Relaxed structures from a DFT study of interstitial H near the interface of SiO2 on Si0.75Ge0.25(110) strained to Si

They can include metastable forms and reference structures, such as a clean host or a free molecule. Learned potentials proposed many of the starting structures, and made any amorphous part.

A periodic cell (Ge24H7O73Si128, net moment 1 μB), relaxed in r2SCAN:
232
Lattice="10.8886 0 0 0 11.5491 0 -0.1192 0.8476 31.2664" pbc="T T T"
Si 1.517 4.141 0.506
Si 1.5 0.353 0.614
Si 7.94 2.172 0.616
Si 7.976 6.088 0.639
Si 2.905 2.237 0.743
Si 2.86 6.082 0.662
Si 1.446 7.934 0.668
Si 2.726 9.905 0.7
Si 6.633 0.23 0.844
Si 6.689 4.146 0.831
Si 8.08 9.958 0.794
Si 6.735 8.05 0.857
Si 9.505 2.208 2.439
Si 0.035 4.123 2.431
Si 0.019 0.313 2.499
Si 9.511 6.024 2.461
Ge 0.021 7.956 2.586
Si 9.557 9.934 2.598
Si 4.037 6.058 2.691
Si 3.998 9.912 2.683
Si 5.346 0.262 2.768
Si 4.042 2.195 2.767
Ge 5.407 4.129 2.8
Ge 5.404 8.002 2.793
Si 1.254 0.264 4.531
Si 8.172 2.187 4.451
Si 1.295 4.15 4.472
Si 8.213 6.032 4.485
Si 6.792 0.285 4.597
Ge 2.625 2.193 4.634
Si 6.866 4.12 4.646
Si 2.681 6.036 4.585
Si 1.315 7.934 4.609
Ge 2.658 9.893 4.627
Ge 8.193 9.899 4.571
Si 6.839 7.937 4.661
Si -0.024 0.223 6.491
Si 5.472 0.236 6.544
Ge 9.479 2.147 6.466
Ge -0.007 4.127 6.48
Si 5.487 4.119 6.545
Si 4.096 6.016 6.484
Si 9.511 6.064 6.456
Si -0.013 7.956 6.539
Si 4.099 9.875 6.549
Si 9.525 9.868 6.543
Ge 4.091 2.186 6.576
Si 5.449 7.945 6.558
Ge 1.366 0.23 8.446
Ge 8.143 6.023 8.416
Si 6.808 0.229 8.471
Si 2.719 2.184 8.517
Si 8.145 2.151 8.459
Si 1.348 4.067 8.467
Si 6.795 4.063 8.481
Ge 2.734 6.007 8.452
Si 1.358 7.955 8.46
Si 6.766 7.965 8.509
Si 2.757 9.835 8.487
Si 8.16 9.859 8.453
Si 9.509 2.133 10.389
Si 4.034 2.154 10.449
Si 0.009 4.03 10.405
Ge 5.445 4.07 10.449
Si 4.098 6.024 10.405
Ge 9.565 6.007 10.391
Si 0.041 7.963 10.411
Si 9.538 9.845 10.351
Si -0.011 11.767 10.408
Ge 5.423 11.766 10.427
Si 5.447 7.928 10.464
Si 4.058 9.81 10.456
Si 8.162 2.124 12.328
Ge 2.704 5.983 12.327
Ge 8.174 9.83 12.296
Si 1.379 11.745 12.321
Si 2.711 2.125 12.386
Si 1.337 4.029 12.354
Si 6.811 4.024 12.407
Ge 8.165 5.982 12.383
Si 1.344 7.942 12.38
Si 6.764 7.917 12.419
Si 2.733 9.832 12.407
Si 6.798 11.771 12.379
Si 9.534 9.784 14.231
Si 4.092 2.094 14.298
Ge 9.531 2.14 14.283
Si 5.474 3.987 14.339
Si 0.037 4.061 14.317
Ge 4.124 5.961 14.306
Si 9.559 5.978 14.313
Si 0.004 7.895 14.315
Ge 0.041 11.712 14.305
Si 5.45 11.743 14.31
Si 5.448 7.93 14.387
Si 4.069 9.835 14.374
Si 8.126 9.8 16.062
Si 1.455 3.982 16.207
Si 2.735 5.926 16.223
Ge 8.127 5.965 16.221
Si 1.433 11.748 16.232
Si 6.802 11.719 16.231
Si 2.827 2.076 16.281
Ge 8.236 2.088 16.333
Si 6.777 4.003 16.299
Ge 1.361 7.877 16.309
Si 6.721 7.933 16.378
Si 2.752 9.83 16.371
Si 9.349 9.643 17.999
Si 9.576 5.812 18.085
Si 4.19 2.084 18.236
Si 0.203 3.996 18.164
Si 5.429 4.081 18.246
Si 4.014 5.948 18.163
Si 10.794 7.82 18.226
Si 5.533 11.69 18.214
Si 9.581 2.181 18.359
Si 5.3 7.882 18.384
Si 4.011 9.924 18.395
O 8.018 9.352 18.987
Si 10.079 11.539 19.219
H 3.259 2.039 19.404
O 8.486 2.813 19.423
O 8.605 5.535 19.399
O 3.032 5.974 19.487
O 6.577 11.57 19.501
O 1.091 4.182 19.561
O 6.314 4.216 19.642
O 3.096 10.29 19.734
O 0.715 11.405 19.77
O 5.995 7.554 19.862
Si 7.89 4.203 19.989
Si 7.598 10.457 20.103
Si 1.944 5.258 20.436
Si 0.349 7.839 20.538
O 8.997 11.231 20.468
Si 1.785 10.56 20.658
O 0.989 6.422 21.033
H 9.885 7.946 21.123
O 1.206 9.111 21.087
O 6.876 9.598 21.261
Si 6.142 8.147 21.352
O 8.185 4.192 21.555
H 7.59 1.33 21.673
O 2.678 4.519 21.657
O 4.678 8.34 22.04
O 2.03 11.424 21.995
O 6.963 7.167 22.366
O 3.139 2.11 22.598
O 5.051 3.947 22.745
Si 3.443 3.686 22.786
Si 8.757 4.639 22.978
Si 7.593 1.074 23.108
O 9.222 6.196 23.054
Si 2.12 0.992 23.168
O 10.023 3.746 23.4
O 7.152 11.124 23.437
Si 8.11 7.283 23.525
O 0.727 1.7 23.597
Si 4.502 8.431 23.65
O 8.479 8.859 23.662
O 9.05 1.32 23.758
O 6.478 2.001 23.808
Si 6.103 3.553 23.93
O 7.466 4.415 23.942
O 3.273 9.378 24.051
Si 10.242 2.323 24.153
O 2.939 4.088 24.283
O 4.131 6.955 24.253
O 5.891 9.005 24.264
Si 7.308 9.802 24.311
O 2.697 11.851 24.517
H 0.425 9.243 24.775
O 0.81 10.119 24.834
Si 2.4 10.34 25.02
O 7.799 6.881 25.079
O 5.353 3.74 25.346
Si 3.791 3.981 25.664
O 10.162 2.599 25.759
Si 3.513 6.859 25.756
O 1.926 7.217 25.783
O 7.65 10.18 25.844
O 10.249 7.253 26.148
O 9.104 4.941 26.344
Si 8.796 6.527 26.305
O 3.683 5.401 26.421
H 6.608 0.87 26.472
O 3.22 2.765 26.542
O 4.335 7.948 26.602
O 2.842 10.127 26.571
Si 9.494 3.488 26.939
Si 0.778 7.126 26.919
Si 6.77 11.037 26.918
O 5.338 10.347 27.094
Si 4.083 9.385 27.297
O 8.156 2.843 27.601
O 8.12 7.084 27.655
O 1.373 1.345 27.809
O 0.931 5.775 27.775
Si 2.643 2.321 27.969
O 0.99 8.32 27.972
O 10.499 3.637 28.203
O 7.474 10.978 28.374
O 9.861 12.088 28.536
O 9.652 9.483 28.699
O 3.746 1.512 28.838
O 2.182 3.663 28.759
Si 0.817 4.532 28.788
O 7.365 4.979 28.917
O 3.912 9.014 28.864
Si 7.467 3.38 28.968
Si 7.412 6.578 29.005
Si 0.527 12.168 28.973
O 5.951 2.843 29.053
O 5.911 7.184 29.088
Si 0.314 9.231 29.098
Si 8.908 10.88 29.058
O 1.085 10.655 29.158
Si 4.82 2.08 29.904
Si 4.776 8.056 29.85
O 8.321 2.939 30.289
O 0.567 4.983 30.324
O 8.316 6.996 30.297
O 0.641 1.373 30.404
O 3.762 7.055 30.625
O 0.404 8.58 30.573
O 8.818 10.963 30.664
O 5.529 0.914 30.771
H 3.551 10.756 30.828
O 4.027 3.072 30.908
O 5.539 9.035 30.88
H 5.593 5.059 30.983

A periodic cell (Ge24H7O73Si128, charge -1), relaxed in r2SCAN:
232
Lattice="10.8886 0 0 0 11.5491 0 -0.1192 0.8476 31.2664" pbc="T T T"
Si 1.502 4.081 0.522
Si 1.496 0.309 0.602
Si 7.935 2.14 0.616
Si 7.969 6.06 0.605
Si 1.462 7.885 0.622
Si 2.857 6.019 0.666
Si 2.727 9.866 0.683
Si 6.63 0.197 0.833
Si 2.9 2.191 0.752
Si 6.686 4.116 0.815
Si 6.714 8.017 0.82
Si 8.075 9.92 0.785
Si 9.494 2.183 2.439
Si 0.018 4.102 2.435
Si 9.495 6.007 2.441
Si 0.006 0.285 2.488
Ge 0.016 7.934 2.541
Si 9.538 9.907 2.601
Si 4.027 6.031 2.696
Si 3.988 9.888 2.673
Si 5.346 0.232 2.763
Si 4.043 2.167 2.768
Ge 5.404 4.106 2.789
Ge 5.396 7.978 2.772
Si 8.161 2.175 4.449
Si 1.237 0.252 4.526
Si 1.283 4.141 4.472
Si 8.2 6.025 4.473
Si 6.782 0.272 4.598
Ge 2.613 2.181 4.628
Si 6.855 4.111 4.64
Si 2.667 6.028 4.587
Si 1.296 7.925 4.581
Ge 2.644 9.882 4.616
Ge 8.183 9.886 4.584
Si 6.822 7.927 4.652
Si 9.493 6.069 6.447
Si 5.457 0.239 6.543
Si 10.85 0.226 6.494
Ge 9.464 2.151 6.465
Ge -0.021 4.132 6.479
Si 5.469 4.125 6.539
Si 4.078 6.023 6.491
Si 10.861 7.96 6.519
Si 4.08 9.879 6.545
Ge 4.073 2.189 6.576
Si 5.433 7.952 6.554
Si 9.509 9.87 6.562
Ge 8.123 6.041 8.41
Si 1.333 7.977 8.443
Ge 1.34 0.247 8.46
Si 6.788 0.246 8.475
Si 2.698 2.201 8.518
Si 8.124 2.17 8.455
Si 1.331 4.088 8.467
Si 6.771 4.082 8.479
Ge 2.715 6.031 8.461
Si 6.747 7.985 8.509
Si 2.736 9.854 8.483
Si 8.145 9.879 8.482
Si 9.486 2.167 10.385
Si -0.013 4.067 10.401
Ge 5.414 4.104 10.447
Ge 9.54 6.043 10.389
Si 4.072 6.064 10.421
Si 0.02 7.998 10.396
Si 9.511 9.877 10.4
Si -0.037 11.799 10.431
Ge 5.403 11.796 10.432
Si 4.007 2.182 10.453
Si 5.427 7.967 10.465
Si 4.032 9.844 10.455
Si 8.132 2.172 12.317
Si 1.318 4.083 12.347
Ge 2.677 6.047 12.348
Si 2.679 2.167 12.387
Si 6.778 4.074 12.405
Ge 8.133 6.032 12.38
Si 1.302 8 12.367
Si 6.74 7.972 12.423
Si 2.706 9.878 12.405
Ge 8.159 9.88 12.375
Si 1.341 11.785 12.357
Si 6.772 11.814 12.392
Si 4.059 2.153 14.297
Ge 9.521 2.2 14.251
Si 0.005 4.139 14.294
Si 5.428 4.057 14.33
Ge 4.091 6.047 14.34
Si 9.53 6.054 14.301
Si -0.015 7.962 14.312
Ge 0.011 11.758 14.35
Si 5.419 11.801 14.321
Si 5.423 8.012 14.385
Si 9.488 9.836 14.359
Si 4.023 9.896 14.385
Si 2.76 2.152 16.243
Si 1.448 4.091 16.157
Ge 8.105 6.045 16.216
Si 6.775 11.799 16.247
Ge 8.211 2.175 16.279
Si 6.753 4.083 16.266
Si 2.699 6.043 16.262
Si 8.101 9.876 16.262
Si 1.351 11.82 16.343
Ge 1.227 7.95 16.368
Si 6.698 7.997 16.374
Si 2.68 9.873 16.358
Si 0.182 4.202 18.083
Si 9.539 5.975 18.093
Si 4.103 2.164 18.184
Si 9.69 2.303 18.192
Si 5.427 4.097 18.224
Si 4.009 5.983 18.209
Si 9.428 9.905 18.183
Si 5.434 11.778 18.18
Si 5.285 7.928 18.348
Si -0.037 11.76 18.278
Si 10.74 7.959 18.406
Si 3.99 9.949 18.35
H 3.181 2.141 19.361
O 8.625 2.724 19.387
O 8.578 5.477 19.351
O 1.042 4.353 19.497
O 8.484 10.136 19.524
O 6.375 11.734 19.535
O 6.371 4.07 19.588
O 3.098 5.991 19.576
O 3.151 10.274 19.74
O 0.833 11.491 19.654
O 6.105 7.672 19.78
Si 7.952 4.101 19.925
Si 7.394 10.87 20.442
Si 1.898 5.359 20.455
Si 1.797 10.579 20.598
Si 0.129 7.918 20.81
O 1.022 6.526 21.11
O 1.207 9.174 21.09
Si 6.121 8.188 21.305
O 6.641 9.721 21.302
O 8.246 4.101 21.494
O 8.044 11.916 21.491
O 2.529 4.47 21.648
O 2.018 11.465 21.937
O 4.641 8.205 21.987
O 7.001 7.215 22.278
H 10.165 10.222 22.464
O 3.15 2.097 22.634
O 4.979 4.002 22.591
Si 3.384 3.695 22.737
H 10.327 10.909 22.699
Si 8.742 4.585 22.93
Si 7.691 0.834 22.994
O 6.588 2.001 23.024
O 9.201 6.14 23.003
Si 2.121 0.967 23.149
O 10.004 3.712 23.418
Si 8.13 7.273 23.453
O 0.72 1.655 23.612
Si 6.102 3.416 23.613
Si 4.457 8.327 23.589
O 9.035 1.287 23.748
O 8.426 8.866 23.664
O 7.408 4.344 23.844
O 7.041 11.16 23.792
O 3.222 9.275 23.972
Si 10.23 2.286 24.147
O 4.141 6.854 24.208
O 5.823 8.924 24.243
H 0.337 9.738 24.177
O 2.951 4.076 24.266
Si 7.233 9.701 24.411
O 2.671 11.747 24.47
O 7.825 6.84 25.015
O 0.817 9.863 25.001
Si 2.391 10.231 24.981
O 5.356 3.277 25.057
Si 3.906 3.807 25.554
Si 3.619 6.691 25.736
O 10.143 2.528 25.759
O 2.018 6.938 25.827
O 7.585 9.914 25.977
O 10.281 7.125 26.103
O 9.051 4.863 26.311
O 4.019 5.233 26.321
Si 8.803 6.462 26.25
O 3.261 2.684 26.506
O 2.878 10.027 26.517
H 6.645 12.245 26.48
O 4.375 7.839 26.577
Si 9.47 3.429 26.925
Si 0.805 7.044 26.882
Si 6.763 10.882 26.998
O 5.314 10.252 27.234
Si 4.069 9.257 27.289
O 8.143 2.774 27.604
O 8.124 7.023 27.606
O 1.376 1.309 27.775
Si 2.651 2.284 27.931
O 0.886 5.773 27.868
O 1.014 8.308 27.857
O 10.483 3.59 28.183
O 7.485 10.897 28.446
O 9.873 12.031 28.536
O 2.177 3.632 28.702
O 9.685 9.428 28.695
O 3.739 1.483 28.83
Si 0.796 4.474 28.794
O 3.834 8.851 28.845
O 7.391 4.933 28.908
Si 0.547 12.122 28.945
Si 7.466 3.334 28.967
Si 7.426 6.533 28.967
Si 0.363 9.178 29.027
O 5.941 2.822 29.056
O 5.916 7.121 29.068
O 1.117 10.613 29.112
Si 8.942 10.815 29.082
Si 4.762 7.963 29.837
Si 4.806 2.055 29.899
O 8.316 2.89 30.289
O 0.547 4.863 30.348
O 8.318 6.969 30.265
O 0.668 1.328 30.375
O 0.487 8.502 30.491
O 3.792 6.949 30.65
O 8.878 10.902 30.691
O 5.516 0.892 30.767
O 5.513 8.983 30.841
H 3.555 10.733 30.812
O 4.006 3.045 30.9
H 5.593 5.008 30.964

A periodic cell (Ge24H7O73Si128, charge -1), relaxed in r2SCAN:
232
Lattice="10.8886 0 0 0 11.5491 0 -0.1192 0.8476 31.2664" pbc="T T T"
Si 1.517 4.133 0.54
Si 1.492 0.347 0.622
Si 7.929 2.176 0.636
Si 7.965 6.095 0.643
Si 2.865 6.074 0.676
Si 1.451 7.925 0.652
Si 2.721 9.903 0.705
Si 2.899 2.229 0.763
Si 6.681 4.151 0.841
Si 8.066 9.956 0.789
Si 6.623 0.233 0.856
Si 6.713 8.053 0.854
Si 0.007 0.321 2.51
Si 9.495 2.218 2.456
Si 0.024 4.136 2.452
Si 9.497 6.038 2.468
Ge 0.015 7.967 2.575
Si 9.541 9.942 2.601
Si 4.029 6.068 2.711
Si 3.985 9.92 2.694
Si 5.34 0.266 2.784
Si 4.037 2.199 2.786
Ge 5.399 4.138 2.812
Ge 5.395 8.012 2.802
Si 1.237 0.281 4.546
Si 8.161 2.204 4.466
Si 1.284 4.169 4.489
Si 8.201 6.052 4.493
Si 6.783 0.3 4.614
Ge 2.612 2.21 4.648
Si 2.668 6.057 4.601
Si 1.298 7.954 4.612
Ge 2.644 9.912 4.637
Ge 8.187 9.916 4.588
Si 6.854 4.138 4.66
Si 6.827 7.957 4.674
Si 10.851 0.25 6.512
Ge 9.465 2.174 6.481
Ge -0.02 4.155 6.494
Si 4.081 6.047 6.503
Si 9.496 6.092 6.462
Si 10.862 7.984 6.55
Si 5.46 0.262 6.56
Ge 4.076 2.211 6.592
Si 5.471 4.148 6.558
Si 5.435 7.976 6.572
Si 4.082 9.903 6.563
Si 9.51 9.895 6.57
Ge 8.124 6.061 8.416
Ge 1.345 0.266 8.474
Si 6.791 0.265 8.491
Si 2.704 2.219 8.534
Si 8.127 2.189 8.472
Si 1.336 4.104 8.48
Si 6.775 4.1 8.496
Ge 2.719 6.048 8.472
Si 1.339 7.995 8.475
Si 6.749 8.004 8.526
Si 2.74 9.874 8.503
Si 8.147 9.897 8.489
Si 9.49 2.18 10.4
Si -0.009 4.078 10.41
Si 4.078 6.077 10.43
Ge 9.545 6.055 10.387
Si 0.021 8.012 10.429
Si 9.515 9.893 10.404
Si -0.032 11.813 10.443
Ge 5.41 11.809 10.449
Si 4.014 2.194 10.469
Ge 5.421 4.116 10.464
Si 5.43 7.98 10.482
Si 4.038 9.858 10.473
Si 8.139 2.178 12.334
Si 2.685 2.174 12.401
Si 1.323 4.086 12.354
Si 6.785 4.079 12.421
Ge 8.137 6.041 12.367
Ge 2.682 6.05 12.354
Si 1.317 8.009 12.403
Si 6.745 7.981 12.44
Si 2.713 9.892 12.425
Ge 8.165 9.887 12.374
Si 1.346 11.795 12.367
Si 6.778 11.823 12.409
Si 4.055 2.15 14.318
Ge 9.517 2.197 14.277
Si 0.013 4.127 14.3
Si 5.43 4.05 14.345
Ge 4.108 6.046 14.331
Si 9.545 6.048 14.273
Si -0.015 7.967 14.348
Si 5.426 11.809 14.337
Si 5.428 8.019 14.405
Si 9.494 9.849 14.353
Si 4.033 9.908 14.402
Ge 0.024 11.765 14.362
Ge 8.088 6.041 16.141
Si 1.459 4.067 16.162
Si 8.091 9.889 16.23
Si 2.781 2.132 16.285
Ge 8.198 2.173 16.303
Si 6.746 4.079 16.284
Si 2.728 6.003 16.253
Si 6.756 11.8 16.276
Ge 1.329 7.952 16.355
Si 6.703 8 16.395
Si 2.726 9.908 16.403
Si 1.336 11.821 16.372
Si 9.527 5.932 17.988
Si 0.185 4.172 18.078
Si 9.404 9.911 18.148
Si 4.136 2.14 18.235
Si 9.647 2.32 18.234
Si 4.021 5.961 18.196
Si 10.692 7.947 18.232
Si 5.439 4.089 18.261
Si 5.488 11.754 18.268
Si 10.816 11.787 18.31
Si 5.301 7.891 18.389
Si 4.019 9.937 18.424
O 8.494 5.538 19.198
H 3.201 2.143 19.401
O 8.623 2.808 19.424
O 1.04 4.323 19.491
O 3.072 5.988 19.538
O 8.428 9.894 19.463
O 6.359 4.099 19.631
O 0.858 11.559 19.644
O 6.498 11.693 19.556
O 6.068 7.527 19.815
O 3.111 10.229 19.778
Si 7.948 4.197 19.936
Si 1.906 5.326 20.436
Si 0.257 7.9 20.533
Si 7.465 10.739 20.471
Si 1.763 10.623 20.613
O 0.996 6.53 21.012
O 1.045 9.232 21.017
H 9.81 7.914 21.156
O 6.584 9.62 21.236
Si 6.096 8.092 21.336
O 8.339 4.43 21.442
O 8.286 11.638 21.472
O 2.521 4.514 21.667
O 4.612 8.133 22.002
O 1.971 11.436 21.977
H 8.423 2.194 22.109
O 6.996 7.153 22.321
O 3.066 2.105 22.585
O 4.948 3.963 22.61
Si 3.358 3.685 22.753
Si 7.875 1.021 22.859
Si 8.741 4.569 22.979
Si 2.08 0.973 23.179
O 6.44 1.873 23.191
O 9.209 6.132 23.169
O 9.963 3.654 23.475
Si 8.094 7.253 23.535
Si 6.064 3.342 23.647
Si 4.484 8.349 23.607
O 8.452 8.833 23.644
O 7.141 11.196 23.567
O 0.706 1.659 23.665
O 7.37 4.297 23.805
O 3.223 9.276 23.978
O 9.043 1.143 24.067
Si 10.197 2.231 24.242
O 5.858 8.987 24.177
O 2.912 4.073 24.274
O 4.163 6.886 24.256
Si 7.282 9.815 24.278
O 2.709 11.778 24.479
H 0.4 9.214 24.619
O 0.805 10.054 24.841
Si 2.402 10.262 24.965
O 5.327 3.367 25.113
O 7.764 6.865 25.102
Si 3.863 3.847 25.576
O 10.233 2.602 25.845
Si 3.601 6.741 25.767
O 2 7.049 25.834
O 7.598 10.011 25.869
O 10.275 7.185 26.131
Si 8.795 6.503 26.294
H 6.625 0.779 26.419
O 9.065 4.912 26.366
O 3.916 5.271 26.358
O 3.225 2.722 26.535
O 2.864 10.032 26.511
O 4.38 7.861 26.622
Si 0.801 7.076 26.913
Si 6.771 10.954 26.893
Si 9.49 3.473 26.97
O 5.324 10.306 27.152
Si 4.091 9.311 27.277
O 8.149 2.822 27.632
O 8.156 7.069 27.669
O 1.371 1.333 27.819
O 0.917 5.776 27.851
O 0.998 8.317 27.922
Si 2.64 2.313 27.961
O 10.459 3.643 28.269
O 7.48 10.942 28.36
O 9.862 12.069 28.552
O 9.666 9.463 28.707
O 2.169 3.648 28.762
Si 0.802 4.512 28.824
O 3.737 1.515 28.856
O 3.879 8.949 28.853
Si 7.468 3.374 28.988
O 7.379 4.975 28.957
Si 7.435 6.574 29.009
Si 8.906 10.854 29.05
Si 0.528 12.15 28.975
O 5.945 2.857 29.085
O 5.931 7.176 29.109
Si 0.334 9.211 29.067
O 1.097 10.64 29.155
Si 4.771 8.033 29.847
Si 4.809 2.086 29.916
O 8.313 2.928 30.318
O 8.326 7.002 30.313
O 0.638 1.353 30.413
O 0.567 4.951 30.371
O 0.444 8.549 30.543
O 3.778 7.024 30.649
O 8.804 10.939 30.662
O 5.514 0.922 30.792
H 3.551 10.764 30.836
O 4.017 3.075 30.929
O 5.511 9.032 30.883
H 5.58 5.056 30.998

A periodic cell (Ge24H7O73Si128, charge -1), relaxed in r2SCAN:
232
Lattice="10.8886 0 0 0 11.5491 0 -0.1192 0.8476 31.2664" pbc="T T T"
Si 1.502 4.109 0.54
Si 1.485 0.332 0.618
Si 7.926 2.168 0.643
Si 7.963 6.09 0.625
Si 1.459 7.909 0.644
Si 2.857 6.047 0.687
Si 2.721 9.892 0.702
Si 2.89 2.215 0.775
Si 6.68 4.145 0.838
Si 6.704 8.045 0.838
Si 8.067 9.944 0.805
Si 6.624 0.224 0.858
Si 0.001 0.316 2.507
Si 9.492 2.215 2.459
Si 0.015 4.135 2.452
Si 9.491 6.039 2.461
Ge 0.014 7.965 2.567
Si 9.534 9.938 2.62
Si 4.025 6.061 2.718
Si 3.984 9.917 2.692
Si 5.343 0.26 2.788
Si 4.04 2.195 2.788
Ge 5.4 4.136 2.812
Ge 5.393 8.008 2.793
Si 1.237 0.286 4.542
Si 8.16 2.209 4.469
Si 1.283 4.175 4.488
Si 8.201 6.06 4.495
Si 6.783 0.305 4.621
Ge 2.613 2.215 4.649
Si 2.666 6.063 4.609
Si 1.296 7.959 4.61
Ge 2.644 9.916 4.636
Ge 8.184 9.92 4.605
Si 6.855 4.145 4.66
Si 6.823 7.962 4.671
Si 10.853 0.264 6.51
Ge 9.466 2.188 6.483
Ge -0.019 4.169 6.495
Si 4.08 6.062 6.511
Si 9.496 6.106 6.469
Si 5.46 0.276 6.567
Ge 4.077 2.227 6.596
Si 5.472 4.164 6.56
Si -0.025 7.998 6.554
Si 5.437 7.99 6.574
Si 4.083 9.917 6.563
Si 9.512 9.909 6.584
Ge 8.131 6.083 8.433
Ge 1.348 0.29 8.47
Si 6.793 0.287 8.5
Si 2.706 2.243 8.538
Si 8.129 2.212 8.473
Si 1.338 4.129 8.481
Si 6.777 4.125 8.498
Ge 2.721 6.073 8.482
Si 1.339 8.018 8.483
Si 6.753 8.027 8.53
Si 2.741 9.896 8.501
Si 8.151 9.92 8.507
Si -0.025 0.297 10.439
Si 9.496 2.213 10.398
Si -0.001 4.111 10.414
Si 4.079 6.112 10.441
Ge 9.551 6.087 10.412
Si 0.026 8.045 10.445
Si 9.521 9.926 10.425
Ge 5.412 0.29 10.46
Si 4.018 2.228 10.474
Ge 5.422 4.152 10.466
Si 5.436 8.012 10.485
Si 4.04 9.887 10.469
Si 8.138 2.221 12.326
Si 2.698 2.216 12.412
Si 1.331 4.13 12.358
Si 6.792 4.126 12.418
Ge 2.69 6.098 12.373
Ge 8.145 6.084 12.401
Si 1.315 8.05 12.426
Si 6.755 8.023 12.441
Si 2.718 9.928 12.418
Ge 8.175 9.928 12.402
Si 1.356 11.837 12.358
Si 6.785 11.861 12.419
Si 4.087 2.204 14.322
Ge 9.518 2.243 14.261
Si 5.445 4.117 14.342
Si 0.006 4.182 14.293
Si 9.538 6.103 14.329
Ge 0.025 11.815 14.34
Ge 4.123 6.112 14.353
Si -0.017 8.017 14.381
Si 5.461 8.078 14.415
Si 4.044 9.948 14.385
Si 9.494 9.901 14.395
Si 5.442 11.846 14.354
Si 1.47 4.132 16.13
Ge 8.12 6.112 16.248
Si 2.788 2.198 16.264
Ge 8.181 2.217 16.275
Si 6.768 4.147 16.274
Si 2.728 6.074 16.271
Si 8.171 9.957 16.342
Si 6.762 11.828 16.309
Si 1.356 11.885 16.32
Ge 1.303 8.01 16.405
Si 6.73 8.082 16.421
Si 2.715 9.957 16.355
Si 0.193 4.217 18.037
Si 9.581 6.013 18.11
Si 4.117 2.223 18.225
Si 9.665 2.366 18.15
Si 5.452 4.146 18.227
Si 4.029 6.016 18.216
Si 9.545 10.047 18.277
Si 5.411 11.81 18.26
Si 0.088 11.947 18.327
Si 5.267 7.991 18.369
Si 10.763 8.025 18.392
Si 3.917 10 18.41
H 3.206 2.254 19.401
O 8.636 2.791 19.374
O 1.098 4.246 19.428
O 8.639 5.543 19.39
O 8.465 10.138 19.524
O 1.163 11.96 19.543
O 6.402 4.163 19.585
O 3.087 5.976 19.569
O 6.385 11.773 19.595
O 2.915 10.228 19.665
O 6.117 7.699 19.778
Si 7.979 4.165 19.933
H 0.027 10.234 20.316
Si 1.92 5.241 20.412
Si 7.409 10.883 20.472
Si 1.502 10.551 20.563
Si 0.51 7.898 20.696
O 0.949 6.356 21.042
H 10.059 8.082 21.311
Si 6.142 8.193 21.31
O 1.597 8.945 21.257
O 6.653 9.728 21.321
O 8.258 4.131 21.5
O 8.104 11.89 21.531
O 2.544 4.382 21.615
O 4.673 8.175 21.997
O 1.711 11.381 21.985
O 7.051 7.221 22.259
O 3.1 1.978 22.552
O 4.964 3.883 22.561
Si 3.371 3.564 22.701
Si 7.737 0.801 23.034
Si 8.72 4.596 22.953
O 9.216 6.144 23.035
Si 2.025 0.905 23.124
O 6.668 1.996 23.06
O 9.936 3.688 23.469
Si 8.137 7.275 23.475
Si 6.101 3.392 23.614
Si 4.484 8.3 23.595
O 0.732 1.72 23.684
O 8.464 8.866 23.667
O 9.077 1.205 23.818
O 7.355 4.394 23.828
O 7.031 11.136 23.801
O 3.279 9.268 23.995
H 0.427 9.569 24.095
Si 10.217 2.274 24.202
O 2.944 3.965 24.227
O 4.139 6.831 24.211
O 5.867 8.867 24.25
Si 7.256 9.683 24.42
O 2.634 11.718 24.445
O 0.826 9.788 24.941
O 7.819 6.853 25.034
Si 2.392 10.204 24.963
O 5.354 3.255 25.057
Si 3.887 3.762 25.534
Si 3.596 6.672 25.731
O 10.12 2.532 25.81
O 1.997 6.939 25.82
O 7.609 9.901 25.986
O 10.268 7.137 26.121
O 9.032 4.875 26.337
O 3.967 5.198 26.288
Si 8.792 6.474 26.273
O 3.261 2.655 26.516
O 2.861 10.017 26.512
H 6.655 12.229 26.487
O 4.347 7.808 26.595
Si 0.797 7.054 26.891
Si 9.451 3.444 26.962
Si 6.766 10.863 26.997
O 5.313 10.226 27.194
Si 4.056 9.246 27.279
O 8.123 2.792 27.638
O 8.113 7.041 27.626
O 1.36 1.317 27.797
Si 2.641 2.284 27.943
O 0.882 5.782 27.875
O 1.01 8.315 27.872
O 10.463 3.612 28.22
O 7.47 10.874 28.456
O 9.856 12.033 28.554
O 2.17 3.641 28.702
O 9.68 9.428 28.717
Si 0.794 4.489 28.807
O 3.835 8.876 28.848
O 3.724 1.493 28.859
O 7.378 4.956 28.939
Si 7.448 3.357 28.997
Si 7.419 6.556 28.99
Si 0.36 9.185 29.045
Si 0.53 12.13 28.964
O 5.922 2.848 29.082
O 5.912 7.147 29.091
O 1.107 10.623 29.131
Si 8.928 10.813 29.095
Si 4.79 2.075 29.922
Si 4.756 7.994 29.851
O 8.301 2.913 30.316
O 8.314 6.994 30.286
O 0.649 1.339 30.395
O 0.559 4.889 30.362
O 0.488 8.514 30.512
O 3.784 6.983 30.667
O 8.86 10.911 30.704
O 5.507 0.918 30.795
H 3.548 10.76 30.83
O 3.992 3.069 30.92
O 5.504 9.014 30.859
H 5.584 5.036 30.99
